Calculated properties

compound  theory  remark  result
MoSe<sub>2</sub>(0001) grown on ZrSiO<sub>4</sub>(100)  r2SCAN+rVV10 with HSE06 band edges  -  band offset VBM(MoSe<sub>2</sub>) − VBM(ZrSiO<sub>4</sub>) 3.29 eV; band offset CBM(MoSe<sub>2</sub>) − CBM(ZrSiO<sub>4</sub>) -1.80 eV
ZrTe<sub>5</sub>(010) on a BaAu<sub>2</sub>P<sub>4</sub>(011) substrate  r2SCAN+rVV10  this method failed a lab check: work of separation  separation work 0.43 J m-2
crystalline Tc on amorphous ZrO2 with 7 O/nm² between them  r2SCAN with HSE06 band edges  a learned potential made the glass; doubtful  Schottky barrier Φ<sub>p</sub> 3.048 eV
F-43m InSb(110) on Cc Cu2SnS3(010)  r2SCAN+rVV10 with HSE06 band edges  -  band offset VBM(InSb) − VBM(Cu<sub>2</sub>SnS<sub>3</sub>) 0.25 eV; band offset CBM(InSb) − CBM(Cu<sub>2</sub>SnS<sub>3</sub>) -0.27 eV